[DFT-r2SCAN] BiInRb₂I₆ [R-3], at the lattice parameters of Cs₂InBiI₆ (remark: without LO-TO splitting): highest zone-center phonon frequency = 108 cm⁻¹
[DFT-PBEsol] Sn₂AlGaNi₄ [Pmmm] (remark: without LO-TO splitting): highest zone-center phonon frequency = 283 cm⁻¹
[MACE-MPA-0 (machine-learned potential)] K2SrCd2S4 [C2/m], on the lattice of K2SrZn2S4 (remark: without LO-TO splitting): highest zone-center phonon frequency = 293 cm⁻¹
[DFT-r2SCAN] HgHfPd [P4/nmm], on the lattice of MgHfPd (remark: without LO-TO splitting): highest zone-center phonon frequency = 180 cm⁻¹
[DFT-PBEsol] Rh₅Ta₃ [Cmmm], +1.6% biaxial strain parallel to (001), zero out-of-plane strain (remark: without LO-TO splitting): highest zone-center phonon frequency = 197 cm⁻¹
[PET-OMat-S (machine-learned potential)] TaW₂TiSi₄ [Pmm2] (remark: without LO-TO splitting): highest zone-center phonon frequency = 409 cm⁻¹
[GAM] Ga₂AsSb [P3m1], under 2 GPa pressure (remark: without LO-TO splitting): highest zone-center phonon frequency = 240 cm⁻¹
[DFT-HSE06] Y₄Si₃Ge [Cm] (remark: without LO-TO splitting): highest zone-center phonon frequency = 334 cm⁻¹
[DFT-HSE06] CuLaSr₂ [P4mm] (remark: without LO-TO splitting): highest zone-center phonon frequency = 110 cm⁻¹
[MACE-MPA-0 (machine-learned potential)] SnCuPd₂ [I4/mmm], (010) biaxial strain, ε = -4.5% (remark: without LO-TO splitting): highest zone-center phonon frequency = 187 cm⁻¹
[DFT-HSE06] VCsTe₃ [C222₁] (remark: without LO-TO splitting): highest zone-center phonon frequency = 316 cm⁻¹
[EAM (force field)] TaMoW8 [P-1] (remark: without LO-TO splitting): highest zone-center phonon frequency = 244 cm⁻¹